| compound | symmetry | functional | result |
|---|---|---|---|
| rhombohedral RbTlAg₂Cl₆ | #146 | r²SCAN+rVV10 | DOS-weighted average of E − E_VBM over occupied Ag 4d states -2.04 eV; Cl 3p orbital occupancy per atom 5.5; DOS-weighted average of E − E_VBM over occupied Cl 3p states -2.81 eV |
| monoclinic Sb₄Se₃S₃ | #11 | r²SCAN+rVV10 | DOS-weighted average of E − E_VBM over occupied S 3p states -2.72 eV |
| monoclinic K₄GaBr₇ | #5 | r²SCAN+rVV10 | DOS-weighted average of E − E_VBM over occupied Br 4p states -1.26 eV |
| triclinic Ag₂BiAuCl₆ | #1 | r²SCAN+rVV10 | DOS-weighted average of E − E_VBM over occupied Au 5d states -2.55 eV; Cl 3p orbital occupancy per atom 5.5; DOS-weighted average of E − E_VBM over occupied Cl 3p states -2.88 eV |
| monoclinic K₂MgPu₂Se₆ | #12 | r²SCAN+rVV10 | DOS-weighted average of E − E_VBM over occupied Se 4p states -1.69 eV |
| proustite silver orthothioarsenite | - | r2SCAN meta-GGA | DOS-weighted average of E − E_VBM over occupied S 3p states -3.72 eV |
| trigonal Rb₃CaSn₂Br₉ | #164 | r²SCAN+rVV10 | DOS-weighted average of E − E_VBM over occupied Br 4p states -2.88 eV |
| monoclinic Ba₃Ga₂Te₆ | #15 | r²SCAN+rVV10 | DOS-weighted average of E − E_VBM over occupied Te 5s states -10.40 eV; Te 5p orbital occupancy per atom 4.8; DOS-weighted average of E − E_VBM over occupied Te 5p states -1.76 eV |
| CsKMoSe4 | P21/m | r²SCAN+rVV10 | DOS-weighted average of E − E_VBM over occupied Se 4p states -1.87 eV |
| monoclinic Cs₃TlCl₆ | #14 | r²SCAN+rVV10 | DOS-weighted average of E − E_VBM over occupied Cl 3p states -0.69 eV |
| Cs4Bi2MnCl12 | R-3m | r²SCAN+U+rVV10 | DOS-weighted average of E − E_VBM over occupied Mn 3d states -2.98 eV; Cl 3p orbital occupancy per atom 5.6; DOS-weighted average of E − E_VBM over occupied Cl 3p states -2.18 eV |
| monoclinic Cu₂HgSiTe₃S | #8 | r²SCAN+rVV10 | DOS-weighted average of E − E_VBM over occupied Te 5s states -11.86 eV; Te 5p orbital occupancy per atom 4.6; DOS-weighted average of E − E_VBM over occupied Te 5p states -3.38 eV; S 3p orbital occupancy per atom 4.8; DOS-weighted average of E − E_VBM over occupied S 3p states -4.48 eV |
| alpha-germanium(II) telluride | #160 | r²SCAN+rVV10 | DOS-weighted average of E − E_VBM over occupied Te 5p states -3.28 eV |
| monoclinic Ac₂BiH₃ | #12 | r2SCAN meta-GGA | DOS-weighted average of E − E_VBM over occupied Bi 6p states -1.28 eV; H 1s orbital occupancy per atom 1.1; DOS-weighted average of E − E_VBM over occupied H 1s states -3.68 eV |
| orthorhombic RbTlCu₂I₄ | #23 | r²SCAN+rVV10 | DOS-weighted average of E − E_VBM over occupied Cu 3d states -1.12 eV; I 5p orbital occupancy per atom 5.4; DOS-weighted average of E − E_VBM over occupied I 5p states -2.17 eV |
| trigonal RbMgPuBr₆ | #163 | r²SCAN+U | DOS-weighted average of E − E_VBM over occupied Br 4p states -2.04 eV |
| KNaPaTe3 | P21/m | r²SCAN+rVV10 | DOS-weighted average of E − E_VBM over occupied Te 5s states -10.59 eV; Te 5p orbital occupancy per atom 4.7; DOS-weighted average of E − E_VBM over occupied Te 5p states -2.17 eV |
| BaCaSnBr6 | P42nm | r²SCAN+rVV10 | DOS-weighted average of E − E_VBM over occupied Br 4p states -1.88 eV |
| triclinic Rb₂PuHCl₆ | #2 | r²SCAN+U | DOS-weighted average of E − E_VBM over occupied H 1s states -6.90 eV; Cl 3p orbital occupancy per atom 5.5; DOS-weighted average of E − E_VBM over occupied Cl 3p states -2.60 eV |
| monoclinic La₂Br₅Cl | #6 | r²SCAN+rVV10 | DOS-weighted average of E − E_VBM over occupied Cl 3p states -2.16 eV |
| orthorhombic Ag₃AsSe₄ | #31 | r²SCAN+rVV10 | DOS-weighted average of E − E_VBM over occupied Se 4p states -3.05 eV |
| Tl2BiAsTe4 | P2/m | r²SCAN+rVV10 | DOS-weighted average of E − E_VBM over occupied Te 5s states -11.06 eV; Te 5p orbital occupancy per atom 4.3; DOS-weighted average of E − E_VBM over occupied Te 5p states -2.53 eV |
| monoclinic K₆AlBi₃ | #11 | r²SCAN+rVV10 | DOS-weighted average of E − E_VBM over occupied Bi 6p states -1.15 eV |
| monoclinic CdGa₂I₂Br₂ | #12 | r²SCAN+rVV10 | DOS-weighted average of E − E_VBM over occupied I 5p states -1.81 eV; Br 4p orbital occupancy per atom 5.4; DOS-weighted average of E − E_VBM over occupied Br 4p states -2.60 eV |